Calculated properties

tetragonal ScCuOS(100) slab (P4/nmm), film thickness 10.8 Å / HISS (remark: doubtful: the cells may differ in a second way, such as a distortion that only some of them made, so their differences needn't come from the stated change) / E_vac − E_CBM: 1.95 eV
monoclinic scandium(III) selenide(010) slab (P21/m), film thickness 5.7 Å / DFT-LDA / E_vac − E_CBM: 4.55 eV